{"formula": "C on N's site with added H near the interface of Si3N4 on the polar faces of GaN", "case": "1.4 Å into the GaN from interface 1, the Ga face, (0001), of GaN against Si3N4", "xc": "r²SCAN", "remark": "one site in one model; its depth differs with its charge; not checked against measurements", "ΔE(passivation) with H2 molecules as the source or sink of atoms, for ε_F at midgap in GaN (negative values exothermic) [eV]": -1.33}
{"formula": "low quartz (SiO2)", "case": "pair made of a C substitutional on Si and an O vacancy defect, total magnetization (μB): 1 for q = -1, 0 for q = -2", "xc": "DD-r²SCAN", "remark": "it has rearranged away from the named sites; such values missed their lab check", "reorganization energy in charge state -1, from the optimized geometry of charge state -2 [eV]": 1.42, "Huang–Rhys factor in charge state -1, starting from the geometry of charge state -2": 43, "effective mode energy in charge state -1, one-dimensional -1/-2 configuration coordinate [meV]": 27, "reorganization energy in charge state -2, from the optimized geometry of charge state -1 [eV]": 1.36, "Huang–Rhys factor in charge state -2, starting from the geometry of charge state -1": 38, "effective mode energy in charge state -2, one-dimensional -1/-2 configuration coordinate [meV]": 29}
{"formula": "anatase (TiO2)", "case": "Ni substitutional on Ti, total magnetization (μB): 1 for q = -1, 2 for q = -2", "xc": "r²SCAN", "remark": "the host also self-traps holes; such energies were too low in their lab check", "vertical luminescence energy for valence-band hole capture, initial defect charge -2 [eV]": 0.32, "vertical absorption energy for exciting a valence band electron to the defect at charge -1 [eV]": 2.28}
{"formula": "amorphous indium gallium zinc oxide with an atomic ratio of In:Ga:Zn = 1:4:1", "case": "O atom (neighbours Ga at 1.86 Å (which has 5 O), Ga at 1.86 Å (3 O); 3.15 Å from the defect) at an O vacancy (charge 0; the missing O was bonded to 3 Ga; nearest metals Ga at 1.5 Å, Ga at 1.7 Å, Ga at 2.5 Å, Ga at 3.3 Å and Ga at 3.5 Å)", "xc": "r²SCAN with half a core hole", "remark": "such values missed their lab check; a learned potential made the glass", "O K-edge XANES onset shift (same atom, with defect minus without) [eV]": -0.77, "O K-edge XAS spectral centroid relative to that of the same atom in the absence of the defect [eV]": -0.06}
{"formula": "surface reaction CH3CHC_ads → CH2CHC_ads + H_ads on C54-type TiSi2(131) terminated by both Si and Ti atoms (axis convention a < b < c)", "xc": "optB88-vdW//rev-vdW-DF2", "remark": "the same calculation in rev-vdW-DF2 missed its lab check", "forward barrier E_a,fwd, referenced to the adsorbed reactant [eV]": 0.39}
{"formula": "amorphous In-Ga-Zn oxide (In:Ga:Zn = 1:2:1)", "case": "O atom (bonded to 2 Ga and 1 Zn; 3.64 Å from the defect) at interstitial H (charge -1; as a hydroxyl; nearest metals Ga at 2.5 Å, In at 2.7 Å, In at 3.0 Å, Ga at 3.1 Å and Zn at 3.1 Å)", "xc": "HSE06 on r²SCAN geometries", "remark": "such values missed their lab check; a learned potential made the glass; it may ionize in a larger cell; metals trap two of the electrons, and in HSE06 such forms are almost never as stable as charge +1", "¹⁷O NMR quadrupolar coupling parameter C_Q [MHz]": 5.31}
{"formula": "N5 Ta3", "sg": "Cmcm, no. 63", "case": "P substitutional on N, 8f site, CN = 4 (Ta), mean bond length 2.12 Å, elemental-referenced Δμ_P = -0.37 eV and Δμ_N = -1.02 eV", "xc": "r²SCAN with HSE06 band edges", "remark": "not checked against measurements", "defect formation energy of the +2 charge state for E_F at the valence band edge [eV]": -0.14}
{"formula": "wet chemical oxidation of the Ge-Si bond in SiGe (cluster model Ge(SiH3)(OH)2-SiH3) by HO2⁻ in water", "case": "2 more waters included explicitly, 1 mol dm⁻³ etchant, oxidation proceeds stepwise", "xc": "LC-ωPBE-D3(BJ)/SMD//B3LYP-D4", "remark": "this method missed its lab check", "Gibbs free energy of the first transition state (Si-O bond formation) relative to the separated reactants at 25 °C [kJ mol⁻¹]": 30.8, "Gibbs free energy of the first intermediate (bond intact) relative to the separated reactants at 25 °C [kJ mol⁻¹]": 19.5, "Gibbs free energy of TS2 (Ge–Si bond cleavage) relative to the separated reactants at 25 °C [kJ mol⁻¹]": 51.3, "Gibbs energy of the second reaction intermediate referenced to the infinitely separated reactants (after bond scission, with no group in its place, 25 °C) [kJ mol⁻¹]": 17.2, "TS3 Gibbs energy relative to the separated reactants at 25 °C (Ge-O formation, O-O rupture) [kJ mol⁻¹]": 62.9}
{"formula": "N1 Zr1", "sg": "Fm-3m, no. 225", "case": "under uniaxial strain perpendicular to (100), in-plane lattice parameters fixed", "xc": "r²SCAN", "remark": "not checked against measurements; in r2SCAN an instability sets in before the peak", "theoretical strength σ_th without Poisson contraction (uniaxial strain, first Cauchy stress peak) [GPa]": 32.7, "engineering tensile strain at peak stress [%]": 15, "ratio of theoretical strength to longitudinal modulus": 0.060}
{"formula": "silicon on the hafnium site near the interface of o-Hf0.5Zr0.5O2(100) on a-SiO2", "case": "6.3 Å into orthorhombic Hf0.5Zr0.5O2 from interface 1, site bonded to 7 O", "xc": "r²SCAN", "remark": "one site in one model; involves a charge at which the stack's own anions bond to each other; the same calculation in HSE06 missed its lab check", "CTL (+2/0) relative to the o-Hf0.5Zr0.5O2 VBM [eV]": 0.32}
{"formula": "gas-phase dissociative ionization e⁻ + Co(NH2)(cod) → Co(NH2)⁺ + cod + 2 e⁻", "case": "cod: 1,5-cyclooctadiene", "xc": "PBE0-D3(BJ)//ωB97X-D3(BJ)", "remark": "not checked against measurements", "thermodynamic threshold energy at 0 K [eV]": 9.26}
{"formula": "amorphous Si3N4 with surface densities of 4.3 F per nm² and 4.3 NH per nm²", "case": "surface N atom (bonded to H and Si, and to O of the adsorbate; 0.1 Å below the adsorbate-free surface's top heavy atom) beside reacted O2 (split into O (on N) and O (on Si)), coverage 0.86 × 10¹⁴ cm⁻²", "xc": "r²SCAN on r²SCAN+rVV10 geometries", "remark": "one small patch, and a learned potential made the glass; the surface is metastable, as it has a lower form; other products may be lower", "Bader charge on N in the ground state [e]": -0.84, "Bader charge of N with the core hole (hole charge included) [e]": -0.85}
{"formula": "Al2 Ti1", "sg": "Cmmm, no. 65", "case": "pair made of the N interstitial and a Ti vacancy defect, axes labelled so that a is shorter than b", "xc": "r²SCAN", "relaxation volume in a 216-site supercell [Å3]": 0.2, "distance from the point-defect atom to the closest aluminum atom [angstrom]": 1.98, "N defect to vacant-site-center distance [angstrom]": 2.19, "Bader net charge of the nitrogen atom forming the defect [e]": -2.39}
{"formula": "Zn2SnO4 (P4122) with 12.5% of the Sn sites occupied by Sb (1.5×10²¹ cm⁻³)", "case": "non-SOC calculation, ordered array of neutral impurities, host at its undoped r2SCAN lattice constants", "xc": "r²SCAN", "remark": "not checked against measurements", "rms electron–impurity matrix element times supercell volume at momentum transfer 0.81 Å⁻¹, 1.69 eV from the band edge [eV Å³]": 66}
{"formula": "bare Si(001) slab with the (2×1) reconstruction", "case": "band of the bend of SiH bonded to Ge and two Si (2 modes per cell) at the reacting site after the step Si2H6(g) → Si2H5* + H* (at the two atoms of one dimer (bare Si and bare Ge)), computational cell 2.4 nm² in area", "xc": "rev-vdW-DF2", "remark": "not checked against measurements; the product may have lower forms", "IR intensity per cell with the field normal to the surface [km/mol]": 0.3}
{"formula": "SiH2Cl adsorbed on Ni/Si-terminated NiSi(111) precovered with 1.9 Me-amd per nm²", "case": "1.54 nm² cell, Me-amd: N,N'-dimethylacetamidinate", "xc": "rev-vdW-DF2", "remark": "the layer rearranges into a higher form than its reference, and a lower one may exist; the search may have missed a lower arrangement of the layer", "minimum Si-Si bond length between adsorbate and surface [angstrom]": 2.34, "Si–H bond length in the adsorbate [angstrom]": 1.50, "Si–Cl bond length in the adsorbate [angstrom]": 2.14}
{"formula": "amorphous indium gallium oxide with an atomic In:Ga ratio of 1:5", "case": "O atom (bonded to 1 In and 2 Ga; 3.46 Å from the defect) at interstitial H (charge -1; as a hydroxyl; nearest metals Ga at 2.3 Å, Ga at 2.7 Å, Ga at 2.7 Å, Ga at 2.7 Å and In at 2.8 Å)", "xc": "LAK on r²SCAN geometries", "remark": "such values missed their lab check; a learned potential made the glass; metals trap two of the electrons, and in HSE06 such forms are almost never as stable as charge +1; includes a lasting rearrangement of the glass", "¹⁷O NMR quadrupolar coupling parameter C_Q [MHz]": 5.74}
{"formula": "baddeleyite-type HfO2", "case": "pair made of an O vacancy defect and the H interstitial, O sublattice position coordinated by 3 Hf atoms, mean separation 2.08 Å, total spin magnetization 1 μB (charge state 0), 0 μB (charge state -1), metastable state of the -1 defect", "xc": "DD-r²SCAN", "remark": "one charge is never the lowest (negative U); one vibration describes it poorly; the host also self-traps holes; such values missed their lab check", "PL band width W(0 K) for hole capture by the -1 state [eV]": 0.46}
{"formula": "gaseous InHEt2", "case": "name: diethylhydridoindium", "xc": "binary-encounter-Bethe (BEB) theory on G0W0 levels//ωB97X-D3(BJ)", "remark": "this method missed its lab check", "maximum of the total ionization cross section σ_ion(E) for electron collisions [Å²]": 17.6}
{"formula": "Al1 As1", "sg": "F-43m, no. 216", "case": "relaxed (111)[11-2] shear, constant hydrostatic P = 8 GPa, stress and strain measured from the pressurized state", "xc": "r²SCAN", "minimum eigenvalue of the acoustic tensor at 28% shear strain [GPa]": 5.7}
{"formula": "zinc-blende SiGe", "case": "Y substitutional on Si, an ordered alloy, charge 0, spin 1/2, about Cs symmetry, nucleus: Ge with 4 Si at 2.40 to 2.42 Å, 3.24 Å from the atom with the most spin", "xc": "HSE06", "remark": "sensitive to the k-mesh; rough, as it's sensitive to the k-mesh; the isotropic part lacks core polarization", "smallest-magnitude principal value of the ⁷³Ge hyperfine tensor [MHz]": -11.1, "⁷³Ge hyperfine principal value A_2 (ordered by magnitude) [MHz]": -11.6, "largest-magnitude principal value of the ⁷³Ge hyperfine tensor [MHz]": -14.4}
{"formula": "Si at the Σ7(321)[-111] symmetric tilt GB in bcc W", "case": "1.06 solute atoms/nm²", "xc": "r²SCAN", "remark": "this method missed its lab check", "most negative segregation energy among the sites, from the most stable site in bulk W (negative = attractive) [eV]": -1.31}
{"formula": "a Ge vacancy near the interface of SiO2 on Ge(001)", "case": "0.8 Å into the Ge from interface 1, at a site bonded to 2 Ge + 2 O", "xc": "TASK", "remark": "one site in one model; includes a wider rearrangement of the stack; the carrier is trapped on other atoms nearby; not converged with the cell's size; the same calculation in HSE06 missed its lab check", "trap energy E_T − E_V for the 0/-1 transition, referenced to the Ge valence band [eV]": 0.11}
{"formula": "CH3OH* dissociation into CH3* and OH* on Ir(111) with 7.8 preadsorbed CO per nm²", "case": "slab area 1.03 × 10⁻¹⁴ cm² per cell", "xc": "RPBE//rev-vdW-DF2", "remark": "the layer rearranges into a higher form than its reference, and a lower one may exist; a lower path, on which other bonds change too, may exist", "E_TS − E(separately adsorbed products) [eV]": 1.87, "saddle-point energy with respect to the gaseous reactant [eV]": 3.10, "coverage-induced shift of the transition-state energy from its clean-surface value, both relative to the gas phase [eV]": 0.87}